DFT results

According to r2SCAN+rVV10, the band of the scissor of CH2 bonded to C and N (mixed with the antisymmetric deformation of CH3 bonded to C; one mode per cell) at the reacting site after the step O-H* + SiMe3(NEt2) → O-SiMe2(NEt2)* + CH4 on SiO2 (amorphous, surface OH: 4.1 nm⁻²) (1.5 nm² per periodic cell) (remark: one small patch, and a learned potential made the glass; the product may have lower forms) has a share of the named motion in the band of 61 %.